Relaxed structures from a DFT study of P on Cl's site in free-standing monolayer BiOCl

They can include metastable forms and reference structures, such as a clean host or a free molecule. Learned potentials proposed many of the starting structures, and made any amorphous part.

A slab (Bi50Cl49O50P, charge +2), relaxed in r2SCAN+rVV10:
150
Lattice="19.2536 0 0 0 19.2536 0 0 0 21" pbc="T T F"
Cl 19.248 19.247 7.45
Cl 15.383 3.859 7.647
Cl 11.55 11.547 7.649
Cl 15.419 11.502 7.649
Cl 19.237 15.343 7.61
Cl 3.861 15.382 7.645
Cl 11.504 15.417 7.649
Cl 15.375 15.374 7.615
Cl 15.344 19.235 7.611
Cl 3.823 0.032 7.665
Cl 11.477 0.021 7.668
Cl 0.035 3.82 7.664
Cl 11.494 3.841 7.7
Cl 11.54 7.664 7.667
Cl 15.448 7.655 7.666
Cl 0.023 11.475 7.668
Cl 3.843 11.492 7.699
Cl 7.667 11.538 7.666
Cl 7.658 15.446 7.666
Cl 7.594 0.107 7.755
Cl 7.586 3.834 7.822
Cl 3.88 3.878 7.843
Cl 0.11 7.59 7.756
Cl 3.836 7.584 7.823
Cl 7.658 7.656 7.768
Bi 1.676 1.677 8.695
Bi 13.418 1.898 9.008
Bi 17.212 1.904 8.961
Bi 13.47 5.772 9.015
Bi 17.329 5.786 9.026
Bi 9.638 9.639 9.041
Bi 13.475 9.629 9.017
Bi 17.332 9.606 9.043
Bi 1.897 13.418 9.007
Bi 17.305 13.432 8.998
Bi 5.771 13.471 9.014
Bi 9.628 13.476 9.016
Bi 13.463 13.464 9.005
Bi 1.904 17.212 8.96
Bi 17.244 17.245 8.968
Bi 5.786 17.329 9.025
Bi 9.606 17.333 9.043
Bi 13.431 17.306 8.999
Bi 9.604 1.926 9.086
Bi 9.634 5.82 9.101
Bi 1.926 9.604 9.086
Bi 5.819 9.635 9.101
Bi 5.772 2.028 9.226
Bi 2.028 5.773 9.228
Bi 5.787 5.788 9.252
O 19.179 1.841 10.155
O 17.295 15.373 10.245
O 15.373 17.295 10.245
O 19.204 17.285 10.215
O 1.842 19.178 10.156
O 17.285 19.204 10.215
O 9.592 -0.001 10.344
O 11.539 1.91 10.319
O 15.369 1.897 10.265
O 13.463 3.833 10.286
O 17.281 3.811 10.27
O 11.567 5.764 10.325
O 15.4 5.761 10.291
O 9.693 7.723 10.308
O 13.485 7.695 10.29
O 17.349 7.663 10.324
O 0 9.591 10.344
O 11.571 9.645 10.296
O 15.41 9.598 10.292
O 7.724 9.693 10.308
O 1.911 11.539 10.319
O 13.487 11.545 10.276
O 17.324 11.522 10.287
O 5.765 11.567 10.324
O 9.646 11.57 10.296
O 19.23 13.448 10.274
O 3.834 13.463 10.285
O 7.695 13.485 10.289
O 11.545 13.486 10.276
O 15.392 13.457 10.271
O 1.898 15.368 10.265
O 5.761 15.399 10.29
O 9.6 15.409 10.291
O 13.458 15.391 10.271
O 3.812 17.279 10.269
O 7.664 17.348 10.323
O 11.523 17.324 10.287
O 13.448 19.23 10.274
O 5.707 0.007 10.379
O 3.652 1.87 10.382
O 7.697 1.952 10.434
O 1.873 3.65 10.382
O 9.63 3.849 10.384
O 0.009 5.706 10.38
O 1.953 7.695 10.435
O 3.85 9.63 10.384
O 7.738 5.797 10.477
O 5.797 7.739 10.477
O 5.8 3.899 10.619
O 3.902 5.8 10.622
P 2.709 2.708 11.407
Bi 19.192 19.192 11.412
Bi 15.372 15.373 11.542
Bi 19.211 15.373 11.528
Bi 15.373 19.212 11.529
Bi 15.333 3.825 11.556
Bi 19.043 3.821 11.574
Bi 11.591 3.856 11.602
Bi 11.573 7.719 11.576
Bi 15.382 7.69 11.557
Bi 19.233 7.701 11.624
Bi 15.39 11.539 11.558
Bi 19.236 11.547 11.581
Bi 3.855 11.591 11.602
Bi 7.717 11.575 11.576
Bi 11.555 11.556 11.565
Bi 3.824 15.333 11.555
Bi 7.689 15.383 11.557
Bi 11.538 15.391 11.558
Bi 3.82 19.043 11.573
Bi 7.7 19.232 11.623
Bi 11.547 19.236 11.58
Bi 7.862 3.865 11.716
Bi 7.751 7.752 11.705
Bi 3.866 7.862 11.718
Bi 4.4 4.398 12.353
Cl 13.494 1.894 12.933
Cl 17.291 1.875 12.91
Cl 13.513 5.742 12.947
Cl 13.512 9.631 12.931
Cl 17.33 9.597 12.945
Cl 1.897 13.493 12.933
Cl 5.745 13.512 12.946
Cl 9.633 13.511 12.931
Cl 13.489 13.487 12.917
Cl 17.316 13.477 12.913
Cl 1.876 17.289 12.91
Cl 9.598 17.327 12.944
Cl 13.478 17.314 12.913
Cl 17.322 17.32 12.875
Cl 9.651 1.892 13.008
Cl 17.354 5.647 12.961
Cl 9.764 5.798 12.996
Cl 1.894 9.651 13.008
Cl 9.701 9.698 12.971
Cl 5.8 9.766 12.995
Cl 5.651 17.351 12.959
Cl 5.637 1.898 13.066
Cl 1.903 5.637 13.067
Cl 6.349 6.361 13.55

A slab (Bi50Cl49O50P), relaxed in r2SCAN+rVV10:
150
Lattice="19.2536 0 0 0 19.2536 0 0 0 21" pbc="T T F"
Cl 7.749 0.003 7.794
Cl 11.552 0.006 7.803
Cl 15.355 0.003 7.794
Cl 7.712 3.911 7.822
Cl 11.552 3.878 7.808
Cl 15.391 3.911 7.822
Cl 0.095 7.641 7.82
Cl 3.755 7.64 7.82
Cl 7.661 7.696 7.83
Cl 11.552 7.729 7.8
Cl 15.442 7.697 7.83
Cl 7.664 11.535 7.828
Cl 11.552 11.533 7.808
Cl 15.44 11.535 7.828
Cl 0.013 11.558 7.843
Cl 3.838 11.558 7.843
Cl 0.02 15.381 7.831
Cl 3.831 15.382 7.831
Cl 7.704 15.377 7.827
Cl 11.552 15.371 7.805
Cl 15.4 15.377 7.827
Cl 0.024 0.078 7.864
Cl 3.827 0.078 7.865
Cl 0.058 3.849 7.952
Cl 3.791 3.849 7.952
Bi 5.809 1.893 9.234
Bi 9.635 1.91 9.184
Bi 13.469 1.91 9.184
Bi 17.294 1.892 9.234
Bi 5.787 5.752 9.245
Bi 9.632 5.8 9.184
Bi 13.474 5.8 9.184
Bi 17.318 5.751 9.245
Bi 1.926 5.976 9.161
Bi 5.773 9.647 9.245
Bi 9.626 9.64 9.198
Bi 13.48 9.64 9.198
Bi 17.333 9.647 9.245
Bi 1.926 9.729 9.248
Bi 1.926 13.528 9.249
Bi 5.772 13.5 9.227
Bi 9.621 13.477 9.202
Bi 13.484 13.477 9.202
Bi 17.333 13.5 9.227
Bi 9.622 17.31 9.19
Bi 13.481 17.31 9.19
Bi 1.925 1.882 9.326
Bi 1.925 17.323 9.265
Bi 5.748 17.359 9.256
Bi 17.356 17.358 9.256
O 9.647 3.872 10.449
O 13.458 3.872 10.449
O 9.637 19.244 10.445
O 13.467 19.244 10.445
O 1.925 0.02 10.516
O 3.99 1.924 10.519
O 7.749 1.942 10.493
O 11.552 1.929 10.458
O 15.355 1.941 10.493
O 19.113 1.923 10.519
O 5.858 3.874 10.517
O 17.246 3.874 10.517
O 0.063 5.724 10.528
O 3.787 5.724 10.529
O 7.725 5.798 10.478
O 11.552 5.806 10.46
O 15.379 5.798 10.478
O 1.925 7.743 10.475
O 5.746 7.681 10.499
O 9.625 7.727 10.468
O 13.48 7.727 10.468
O 17.358 7.681 10.499
O 0.008 9.644 10.509
O 3.843 9.643 10.509
O 7.679 9.625 10.475
O 11.552 9.638 10.45
O 15.425 9.625 10.475
O 9.614 11.542 10.474
O 13.49 11.542 10.474
O 1.926 11.584 10.518
O 5.769 11.558 10.49
O 17.335 11.558 10.49
O 3.86 13.504 10.512
O 7.701 13.473 10.48
O 11.552 13.454 10.461
O 15.404 13.472 10.479
O 19.245 13.504 10.511
O 1.926 15.417 10.524
O 5.786 15.412 10.503
O 9.638 15.383 10.462
O 13.465 15.383 10.462
O 17.318 15.412 10.503
O 0.004 17.31 10.482
O 3.846 17.311 10.482
O 7.729 17.301 10.478
O 11.552 17.313 10.46
O 15.374 17.3 10.478
O 5.879 19.25 10.454
O 17.225 19.249 10.454
O 1.925 3.137 11.311
Bi 7.796 3.852 11.737
Bi 11.552 3.858 11.723
Bi 15.309 3.851 11.737
Bi 7.717 7.716 11.739
Bi 11.553 7.714 11.728
Bi 15.389 7.716 11.739
Bi 11.552 11.554 11.732
Bi 11.552 15.398 11.728
Bi 7.715 19.23 11.729
Bi 11.552 19.244 11.717
Bi 15.389 19.229 11.729
Bi 0.005 7.717 11.773
Bi 3.847 7.717 11.772
Bi 3.86 11.592 11.783
Bi 7.706 11.567 11.75
Bi 15.399 11.567 11.75
Bi 19.245 11.592 11.783
Bi 7.715 15.408 11.756
Bi 15.388 15.408 11.756
Bi 3.876 15.46 11.762
Bi 19.228 15.46 11.762
Bi 0.076 0.178 11.902
Bi 3.777 0.177 11.9
Bi 4.066 3.897 11.912
Bi 19.04 3.896 11.914
P 1.925 2.148 12.832
Cl 9.674 1.947 13.126
Cl 13.43 1.947 13.126
Cl 9.648 5.804 13.132
Cl 13.454 5.804 13.132
Cl 1.925 9.623 13.147
Cl 5.761 9.617 13.142
Cl 9.619 9.626 13.127
Cl 13.484 9.626 13.127
Cl 17.342 9.618 13.142
Cl 9.635 13.449 13.131
Cl 13.468 13.449 13.131
Cl 5.796 13.464 13.148
Cl 17.308 13.464 13.148
Cl 9.659 17.306 13.125
Cl 13.445 17.306 13.125
Cl 5.866 1.914 13.205
Cl 17.237 1.915 13.205
Cl 1.924 5.793 13.156
Cl 5.804 5.806 13.206
Cl 17.299 5.807 13.206
Cl 1.926 13.47 13.159
Cl 5.859 17.293 13.152
Cl 17.245 17.291 13.152
Cl 1.926 17.436 13.189

A slab (Bi50Cl49O50P, charge +1, net moment 1 μB), relaxed in r2SCAN+rVV10:
150
Lattice="19.2536 0 0 0 19.2536 0 0 0 21" pbc="T T F"
Cl 7.708 3.899 7.826
Cl 11.552 3.869 7.807
Cl 15.394 3.897 7.826
Cl 0.098 7.631 7.844
Cl 3.751 7.63 7.844
Cl 7.66 7.703 7.843
Cl 11.552 7.74 7.814
Cl 15.44 7.705 7.843
Cl 11.552 11.549 7.832
Cl 7.677 15.391 7.844
Cl 11.552 15.37 7.822
Cl 15.427 15.391 7.844
Cl 7.715 19.236 7.819
Cl 11.552 19.241 7.803
Cl 15.389 19.234 7.82
Cl 0.089 0.113 7.897
Cl 3.76 0.113 7.896
Cl 7.657 11.546 7.854
Cl 15.447 11.547 7.854
Cl 0.02 11.562 7.872
Cl 3.832 11.562 7.872
Cl 0.036 15.425 7.878
Cl 3.814 15.425 7.877
Cl 0.035 3.842 7.96
Cl 3.812 3.842 7.96
Bi 5.808 1.917 9.219
Bi 9.64 1.908 9.166
Bi 13.465 1.909 9.167
Bi 17.297 1.918 9.22
Bi 5.792 5.764 9.235
Bi 9.634 5.804 9.175
Bi 13.474 5.805 9.175
Bi 17.318 5.763 9.237
Bi 1.927 5.958 9.18
Bi 9.626 9.642 9.206
Bi 13.48 9.641 9.205
Bi 5.765 13.483 9.244
Bi 9.621 13.469 9.213
Bi 13.484 13.469 9.213
Bi 17.34 13.482 9.244
Bi 5.789 17.319 9.245
Bi 9.631 17.302 9.186
Bi 13.472 17.302 9.186
Bi 17.314 17.318 9.245
Bi 1.926 1.843 9.323
Bi 5.771 9.64 9.258
Bi 17.334 9.639 9.258
Bi 1.925 9.711 9.265
Bi 1.926 13.509 9.267
Bi 1.926 17.321 9.288
O 11.552 1.922 10.443
O 9.65 3.863 10.432
O 13.454 3.862 10.432
O 9.644 19.238 10.437
O 13.46 19.238 10.438
O 3.998 1.927 10.525
O 7.751 1.924 10.479
O 15.353 1.923 10.48
O 19.105 1.927 10.527
O 5.879 3.868 10.501
O 17.225 3.867 10.501
O 0.048 5.711 10.535
O 3.802 5.71 10.537
O 7.734 5.798 10.474
O 11.552 5.801 10.455
O 15.371 5.798 10.475
O 1.925 7.724 10.495
O 5.749 7.678 10.508
O 9.629 7.727 10.468
O 13.475 7.728 10.468
O 17.354 7.678 10.508
O 0.009 9.632 10.528
O 3.842 9.632 10.528
O 7.681 9.626 10.487
O 11.552 9.646 10.462
O 15.424 9.627 10.487
O 9.612 11.549 10.488
O 13.492 11.549 10.488
O 1.926 11.572 10.534
O 5.765 11.553 10.507
O 17.34 11.553 10.507
O -0.001 13.496 10.533
O 3.852 13.497 10.533
O 7.692 13.476 10.494
O 11.552 13.461 10.47
O 15.413 13.477 10.495
O 1.925 15.425 10.539
O 5.773 15.419 10.509
O 9.629 15.385 10.474
O 13.475 15.385 10.474
O 17.331 15.419 10.509
O 7.721 17.306 10.472
O 11.552 17.304 10.458
O 15.383 17.306 10.473
O 3.856 17.353 10.52
O 19.248 17.353 10.522
O 5.839 19.242 10.485
O 17.266 19.241 10.487
O 1.925 0.05 10.578
O 1.925 3.155 11.407
Bi 7.817 3.85 11.733
Bi 15.289 3.85 11.734
Bi 11.553 3.857 11.708
Bi 7.722 7.708 11.745
Bi 11.554 7.711 11.731
Bi 15.386 7.708 11.745
Bi 11.553 11.55 11.748
Bi 11.551 15.394 11.738
Bi 7.75 19.242 11.734
Bi 11.552 19.243 11.713
Bi 15.353 19.243 11.735
Bi 3.924 0.046 11.809
Bi 19.177 0.042 11.807
Bi 0.005 7.688 11.791
Bi 3.85 7.691 11.79
Bi 3.859 11.566 11.802
Bi 7.706 11.558 11.768
Bi 15.399 11.558 11.768
Bi 19.246 11.564 11.803
Bi 3.864 15.428 11.796
Bi 7.719 15.399 11.761
Bi 15.384 15.398 11.761
Bi 19.239 15.427 11.797
Bi 4.125 3.864 11.905
Bi 18.981 3.859 11.908
P 1.924 2.177 12.819
Cl 9.673 1.932 13.11
Cl 13.43 1.931 13.11
Cl 9.653 5.79 13.119
Cl 13.449 5.791 13.119
Cl 5.764 9.613 13.143
Cl 9.623 9.631 13.124
Cl 13.48 9.632 13.123
Cl 17.339 9.615 13.143
Cl 5.783 13.485 13.15
Cl 9.625 13.468 13.128
Cl 13.479 13.468 13.129
Cl 9.648 17.318 13.116
Cl 13.455 17.318 13.117
Cl 5.918 1.912 13.191
Cl 17.183 1.913 13.193
Cl 1.922 5.771 13.171
Cl 5.829 5.79 13.197
Cl 17.273 5.791 13.197
Cl 1.925 9.614 13.152
Cl 1.926 13.495 13.164
Cl 17.323 13.485 13.15
Cl 5.816 17.337 13.153
Cl 17.29 17.338 13.154
Cl 1.926 17.405 13.165

A slab (Bi50Cl49O50P, charge +1, net moment 1 μB), relaxed in HSE06:
150
Lattice="19.2772 0 0 0 19.2772 0 0 0 21" pbc="T T F"
Cl 7.719 3.897 7.826
Cl 11.565 3.868 7.804
Cl 15.41 3.897 7.826
Cl 0.11 7.621 7.827
Cl 3.741 7.618 7.825
Cl 7.674 7.709 7.836
Cl 11.565 7.748 7.807
Cl 15.454 7.71 7.837
Cl 7.661 11.559 7.848
Cl 11.565 11.56 7.824
Cl 15.47 11.561 7.847
Cl 7.686 15.41 7.842
Cl 11.566 15.388 7.818
Cl 15.446 15.41 7.842
Cl 7.73 19.254 7.819
Cl 11.565 19.263 7.802
Cl 15.402 19.253 7.82
Cl 0.099 0.122 7.896
Cl 3.756 0.122 7.896
Cl 0.023 11.58 7.865
Cl 3.832 11.581 7.865
Cl 0.04 15.447 7.878
Cl 3.815 15.446 7.877
Cl 0.024 3.836 7.958
Cl 3.827 3.835 7.958
Bi 5.809 1.917 9.232
Bi 9.651 1.907 9.174
Bi 13.482 1.908 9.174
Bi 17.324 1.918 9.232
Bi 5.795 5.766 9.244
Bi 9.642 5.809 9.178
Bi 13.494 5.809 9.177
Bi 17.343 5.765 9.246
Bi 1.93 5.987 9.164
Bi 9.639 9.652 9.205
Bi 13.495 9.651 9.205
Bi 9.633 13.485 9.219
Bi 13.498 13.484 9.219
Bi 9.641 17.322 9.194
Bi 13.489 17.321 9.194
Bi 1.928 1.827 9.327
Bi 1.927 9.736 9.269
Bi 5.783 9.657 9.264
Bi 17.351 9.656 9.265
Bi 1.927 13.531 9.276
Bi 5.772 13.499 9.253
Bi 17.359 13.498 9.253
Bi 1.928 17.335 9.305
Bi 5.798 17.337 9.263
Bi 17.332 17.336 9.262
O 11.566 1.921 10.443
O 9.662 3.866 10.432
O 13.47 3.866 10.432
O 11.566 5.809 10.449
O 9.656 19.258 10.44
O 13.476 19.258 10.44
O 4.009 1.918 10.535
O 7.764 1.925 10.484
O 15.368 1.924 10.483
O 19.122 1.918 10.536
O 5.884 3.869 10.506
O 17.248 3.868 10.506
O 0.039 5.724 10.531
O 3.815 5.722 10.532
O 7.743 5.803 10.472
O 15.389 5.803 10.473
O 1.928 7.73 10.483
O 5.758 7.687 10.501
O 9.639 7.736 10.462
O 13.493 7.737 10.461
O 17.373 7.688 10.501
O 0.01 9.645 10.518
O 3.845 9.645 10.519
O 7.688 9.637 10.481
O 15.443 9.638 10.481
O 11.566 9.655 10.453
O 1.927 11.587 10.53
O 5.772 11.565 10.503
O 9.623 11.56 10.481
O 13.508 11.56 10.482
O 17.36 11.565 10.503
O 3.857 13.514 10.534
O 7.7 13.491 10.493
O 11.566 13.472 10.466
O 15.432 13.491 10.493
O 19.274 13.514 10.534
O 1.927 15.443 10.545
O 5.783 15.437 10.514
O 9.642 15.399 10.473
O 13.49 15.399 10.473
O 17.349 15.437 10.513
O 7.733 17.323 10.477
O 11.566 17.322 10.459
O 15.398 17.323 10.476
O 3.861 17.369 10.527
O 19.271 17.37 10.527
O 5.852 19.26 10.491
O 17.281 19.259 10.492
O 1.927 0.051 10.585
O 1.927 3.146 11.412
Bi 7.832 3.851 11.725
Bi 11.567 3.862 11.699
Bi 15.302 3.851 11.725
Bi 7.731 7.718 11.729
Bi 11.567 7.716 11.715
Bi 15.403 7.717 11.729
Bi 11.566 11.561 11.733
Bi 11.565 15.413 11.729
Bi 7.76 19.265 11.729
Bi 11.566 19.264 11.704
Bi 15.37 19.265 11.728
Bi 3.93 0.049 11.811
Bi 19.198 0.043 11.808
Bi 0.004 7.691 11.773
Bi 3.854 7.695 11.773
Bi 3.864 11.575 11.794
Bi 7.719 11.572 11.758
Bi 15.413 11.57 11.758
Bi 19.268 11.574 11.794
Bi 3.872 15.445 11.794
Bi 7.732 15.415 11.756
Bi 15.399 15.414 11.755
Bi 19.259 15.443 11.793
Bi 4.134 3.867 11.901
Bi 19.001 3.861 11.905
P 1.926 2.175 12.808
Cl 9.685 1.938 13.114
Cl 13.446 1.936 13.114
Cl 9.667 5.796 13.117
Cl 13.463 5.797 13.118
Cl 1.928 9.63 13.145
Cl 5.77 9.627 13.14
Cl 9.632 9.641 13.12
Cl 13.498 9.642 13.12
Cl 17.359 9.628 13.14
Cl 9.636 13.475 13.129
Cl 13.495 13.476 13.129
Cl 9.664 17.331 13.12
Cl 13.468 17.332 13.12
Cl 5.916 1.918 13.197
Cl 17.214 1.919 13.198
Cl 1.922 5.79 13.174
Cl 5.824 5.789 13.197
Cl 17.305 5.79 13.196
Cl 1.927 13.503 13.168
Cl 5.792 13.493 13.152
Cl 17.341 13.494 13.152
Cl 1.928 17.427 13.175
Cl 5.829 17.352 13.16
Cl 17.304 17.352 13.16

A slab (Bi50Cl49O50P, charge -1, net moment 1 μB), relaxed in r2SCAN+rVV10:
150
Lattice="19.2536 0 0 0 19.2536 0 0 0 21" pbc="T T F"
Cl 0.012 0.012 7.846
Cl 3.844 0.012 7.846
Cl 7.724 0.005 7.822
Cl 15.379 0.004 7.821
Cl 0.015 3.838 7.846
Cl 3.84 3.838 7.847
Cl 15.381 3.847 7.823
Cl 7.72 3.851 7.825
Cl 11.552 3.855 7.831
Cl 0.004 7.72 7.823
Cl 3.847 7.72 7.825
Cl 7.705 7.706 7.832
Cl 11.552 7.703 7.822
Cl 15.397 7.707 7.831
Cl -0.001 11.553 7.83
Cl 3.854 11.552 7.83
Cl 7.703 11.551 7.822
Cl 11.551 11.551 7.818
Cl 15.402 11.552 7.821
Cl 0.003 15.38 7.821
Cl 3.848 15.381 7.822
Cl 7.708 15.395 7.832
Cl 11.552 15.401 7.821
Cl 15.395 15.395 7.831
Cl 11.551 19.252 7.83
Bi 1.923 1.929 9.235
Bi 9.625 1.924 9.231
Bi 13.48 1.926 9.23
Bi 9.623 5.777 9.226
Bi 13.481 5.778 9.226
Bi 1.925 9.627 9.231
Bi 5.777 9.624 9.227
Bi 9.626 9.626 9.222
Bi 13.478 9.626 9.221
Bi 17.326 9.624 9.226
Bi 1.925 13.481 9.23
Bi 5.778 13.483 9.226
Bi 9.626 13.479 9.222
Bi 13.478 13.479 9.221
Bi 17.326 13.484 9.225
Bi 9.622 17.327 9.227
Bi 13.482 17.327 9.226
Bi 5.786 1.923 9.254
Bi 17.315 1.925 9.255
Bi 1.925 5.79 9.254
Bi 5.755 5.753 9.256
Bi 17.353 5.753 9.259
Bi 1.925 17.317 9.255
Bi 5.75 17.354 9.258
Bi 17.355 17.355 9.258
O 5.816 0.007 10.488
O 17.287 0.008 10.487
O 3.858 1.926 10.518
O 7.718 1.927 10.507
O 11.551 1.926 10.498
O 15.385 1.926 10.506
O 19.247 1.926 10.517
O 5.81 3.845 10.493
O 17.291 3.844 10.49
O 1.926 3.857 10.517
O 9.627 3.858 10.492
O 13.477 3.857 10.491
O 0.007 5.814 10.49
O 3.844 5.811 10.493
O 7.706 5.785 10.501
O 11.553 5.781 10.489
O 15.397 5.785 10.501
O 1.926 7.719 10.506
O 5.783 7.707 10.501
O 9.629 7.706 10.489
O 13.475 7.706 10.488
O 17.319 7.707 10.501
O 3.857 9.628 10.492
O 7.705 9.629 10.488
O 11.552 9.628 10.484
O 15.399 9.63 10.487
O 19.247 9.627 10.491
O 1.925 11.553 10.497
O 5.781 11.552 10.489
O 9.629 11.551 10.485
O 13.475 11.552 10.485
O 17.324 11.552 10.489
O 3.857 13.478 10.491
O 7.706 13.474 10.488
O 11.552 13.475 10.485
O 15.398 13.474 10.487
O 19.247 13.478 10.491
O 1.926 15.386 10.506
O 5.786 15.397 10.501
O 9.631 15.398 10.487
O 13.473 15.398 10.487
O 17.318 15.397 10.5
O 0.007 17.287 10.486
O 3.845 17.289 10.489
O 7.707 17.319 10.502
O 11.552 17.325 10.49
O 15.396 17.319 10.501
O 1.926 19.247 10.517
O 9.626 19.248 10.491
O 13.477 19.247 10.491
Bi 11.552 11.553 11.748
Bi 11.554 -0.001 11.758
Bi 7.699 3.86 11.753
Bi 11.554 3.851 11.758
Bi 15.409 3.863 11.752
Bi 3.862 7.699 11.753
Bi 7.705 7.705 11.761
Bi 11.552 7.702 11.751
Bi 15.4 7.706 11.761
Bi 19.244 7.698 11.753
Bi 3.851 11.555 11.758
Bi 7.702 11.553 11.751
Bi 15.402 11.554 11.751
Bi 19.252 11.555 11.757
Bi 3.863 15.411 11.752
Bi 7.704 15.401 11.762
Bi 11.552 15.403 11.751
Bi 15.401 15.401 11.761
Bi 19.243 15.412 11.751
Bi 7.695 19.243 11.753
Bi 15.41 19.242 11.751
Bi 0.07 0.074 11.868
Bi 3.783 0.07 11.863
Bi 0.065 3.791 11.861
Bi 3.798 3.799 11.851
P 1.924 1.923 13.048
Cl 5.772 1.925 13.181
Cl 9.646 1.928 13.16
Cl 13.455 1.926 13.16
Cl 17.337 1.925 13.182
Cl 1.922 5.771 13.181
Cl 5.806 5.809 13.177
Cl 9.638 5.79 13.159
Cl 13.465 5.789 13.159
Cl 17.293 5.81 13.176
Cl 1.926 9.646 13.16
Cl 5.787 9.638 13.159
Cl 9.633 9.632 13.157
Cl 13.471 9.633 13.157
Cl 17.315 9.638 13.159
Cl 1.925 13.455 13.16
Cl 5.79 13.462 13.159
Cl 9.634 13.468 13.157
Cl 13.469 13.468 13.156
Cl 17.313 13.462 13.159
Cl 1.924 17.334 13.182
Cl 5.815 17.291 13.176
Cl 9.64 17.314 13.159
Cl 13.462 17.315 13.159
Cl 17.289 17.29 13.176

A slab (Bi50Cl49O50P, charge -1, net moment 1 μB), relaxed in HSE06:
150
Lattice="19.2772 0 0 0 19.2772 0 0 0 21" pbc="T T F"
Cl 0.012 0.01 7.842
Cl 3.849 0.011 7.842
Cl 7.737 0.008 7.815
Cl 11.565 -0.001 7.826
Cl 15.394 0.008 7.815
Cl 0.015 3.842 7.842
Cl 3.842 3.842 7.841
Cl 15.397 3.848 7.816
Cl 7.732 3.853 7.817
Cl 11.566 3.86 7.826
Cl 0.008 7.733 7.814
Cl 3.848 7.73 7.816
Cl 7.716 7.717 7.826
Cl 11.566 7.712 7.815
Cl 15.414 7.719 7.826
Cl 3.859 11.567 7.825
Cl 7.711 11.566 7.815
Cl 11.565 11.565 7.811
Cl 15.421 11.566 7.815
Cl 19.275 11.567 7.826
Cl 0.008 15.395 7.814
Cl 3.849 15.396 7.816
Cl 7.72 15.412 7.827
Cl 11.566 15.421 7.815
Cl 15.411 15.412 7.827
Bi 1.928 1.932 9.237
Bi 9.638 1.927 9.237
Bi 13.498 1.929 9.237
Bi 9.637 5.786 9.233
Bi 13.498 5.787 9.233
Bi 1.927 9.638 9.237
Bi 5.785 9.637 9.233
Bi 9.638 9.638 9.229
Bi 13.495 9.638 9.228
Bi 17.346 9.636 9.232
Bi 1.928 13.497 9.237
Bi 5.787 13.499 9.233
Bi 9.637 13.495 9.229
Bi 13.495 13.495 9.229
Bi 17.346 13.499 9.232
Bi 9.635 17.347 9.233
Bi 13.498 17.347 9.233
Bi 5.8 1.925 9.259
Bi 17.332 1.927 9.261
Bi 1.928 5.803 9.259
Bi 5.76 5.758 9.263
Bi 17.379 5.757 9.266
Bi 1.927 17.333 9.262
Bi 5.754 17.379 9.266
Bi 17.381 17.382 9.267
O 5.831 0.008 10.482
O 17.3 0.009 10.481
O 3.862 1.928 10.517
O 7.729 1.931 10.504
O 11.566 1.929 10.497
O 15.403 1.93 10.504
O 19.274 1.929 10.518
O 17.307 3.849 10.486
O 1.929 3.86 10.517
O 5.821 3.85 10.489
O 9.639 3.865 10.492
O 13.494 3.864 10.492
O 0.008 5.827 10.485
O 3.849 5.822 10.489
O 7.715 5.792 10.5
O 11.567 5.789 10.488
O 15.416 5.792 10.501
O 1.929 7.729 10.503
O 5.79 7.716 10.5
O 9.641 7.715 10.488
O 13.491 7.716 10.487
O 17.341 7.717 10.5
O 3.863 9.639 10.491
O 7.715 9.641 10.487
O 11.566 9.64 10.484
O 15.418 9.642 10.486
O 19.271 9.638 10.491
O 1.928 11.567 10.497
O 5.788 11.566 10.488
O 9.64 11.565 10.484
O 13.491 11.565 10.484
O 17.345 11.566 10.488
O 3.864 13.494 10.491
O 7.716 13.489 10.487
O 11.566 13.49 10.485
O 15.416 13.489 10.487
O 19.269 13.495 10.491
O 1.929 15.404 10.505
O 5.793 15.415 10.501
O 9.643 15.417 10.487
O 13.489 15.417 10.486
O 17.338 15.415 10.502
O 0.007 17.3 10.481
O 3.849 17.304 10.485
O 7.718 17.34 10.502
O 11.566 17.346 10.488
O 15.414 17.34 10.502
O 1.929 19.272 10.52
O 9.638 19.272 10.491
O 13.494 19.271 10.491
Bi 7.709 3.869 11.741
Bi 15.428 3.873 11.74
Bi 3.871 7.71 11.741
Bi 11.566 7.712 11.743
Bi 19.264 7.708 11.74
Bi 7.712 11.567 11.743
Bi 11.566 11.566 11.74
Bi 15.421 11.567 11.742
Bi 3.872 15.429 11.74
Bi 11.567 15.421 11.742
Bi 19.262 15.431 11.739
Bi 7.706 19.263 11.739
Bi 15.429 19.263 11.739
Bi 11.569 0 11.751
Bi 3.799 3.799 11.843
Bi 11.568 3.856 11.751
Bi 7.715 7.715 11.753
Bi 15.418 7.716 11.754
Bi -0.001 11.569 11.751
Bi 3.855 11.568 11.751
Bi 7.715 15.42 11.755
Bi 15.42 15.42 11.755
Bi 0.083 0.086 11.87
Bi 3.781 0.08 11.861
Bi 0.075 3.789 11.857
P 1.925 1.922 13.036
Cl 5.756 1.927 13.186
Cl 9.662 1.931 13.164
Cl 13.466 1.929 13.164
Cl 17.384 1.925 13.189
Cl 1.926 5.752 13.187
Cl 5.814 5.818 13.18
Cl 9.651 5.798 13.164
Cl 13.48 5.799 13.164
Cl 17.311 5.821 13.18
Cl 9.644 9.644 13.162
Cl 13.488 9.645 13.162
Cl 1.928 9.661 13.165
Cl 5.796 9.651 13.164
Cl 17.336 9.652 13.163
Cl 1.928 13.466 13.165
Cl 5.799 13.479 13.163
Cl 9.646 13.485 13.161
Cl 13.486 13.485 13.161
Cl 17.332 13.477 13.163
Cl 5.826 17.308 13.18
Cl 9.652 17.335 13.163
Cl 13.477 17.334 13.163
Cl 17.305 17.306 13.18
Cl 1.928 17.377 13.188
